GW (G0W0@PBE) predicts that magnesium titanate [P4mm] has a calculated E_g^dir of 5.108 eV. As measured, MgTiO3 (R-3) has a band gap of 3.7 eV (298 K).